DFT results

[r²SCAN+rVV10] Hf2ZrS3Se3 (space group R3), molybdenum-on-zirconium substitution, 1 in 4: net spin magnetic moment per cell = 2 Bohr magnetons, largest atomic spin magnetic moment = 1.630 Bohr magnetons
[r²SCAN+D3(BJ)-ATM] TaV2MoO6 (space group P1), nitrogen-on-oxygen substitution (site 2 of 2), 1 in 18 (remark: doubtful: it includes the strain energy of another functional's geometry): energy of substitution = 2.5 eV
[r2SCAN] ordered ZnS0.375Se0.5Te0.125 (space group Pm), antimony-on-sulfur substitution (site 1 of 3), 1 in 6 (remark: doubtful: the moment doesn't fit the electron count, so bands are partly filled on this k-mesh): net spin magnetic moment per cell = 0.556 Bohr magnetons, largest atomic spin magnetic moment = 0.126 Bohr magnetons
[PBEsol] Ti3MoCo2Si3 (space group Amm2), (010) facet, 10.7 Å film: vacuum work function = 4.2 eV
[PBEsol] Zr4RuAlC2 (space group P-6m2), (11-20) facet, 8.1 Å film: N(E) within ~0.2 eV of EF = 0.667 states/eV per atom
[r2SCAN] Ba6Sr8Ni (space group R-3): length of lattice vector a = 11.68 angstrom, lattice parameter c = 21.52 angstrom, ρ = 3.102 g/cc, average nearest-neighbor distance ⟨dNN⟩ = 3.697 angstrom, separation of the closest pair of atoms = 2.971 angstrom
[PBEsol+SOC] NdCuSi (space group P63/mmc), (11-20) facet, 4.1 Å film: surface energy γ = 1.4 J/m^2
[HSE06] Au6Ag2Zn3 (space group C2/m): N(E) within ~0.4 eV of EF = 0.221 states/eV per atom
[r2SCAN] ordered Hf0.5Ti1.5CN (space group P4mm), (110) facet, 6.5 Å film: theoretical bandgap = 0.0 eV
[r2SCAN] Pd2In3 (space group P-3m1), (11-20) facet, 6.8 Å film: theoretical bandgap = 0.0 eV
[HSE06] Ba4SrGaAl5 (space group P-6m2): N(E) within ~0.4 eV of EF = 0.550 states/eV per atom
[LDA] SrCa2Te3 (space group P-3m1): hole conductivity effective mass (directional harmonic mean) = 0.307 mₑ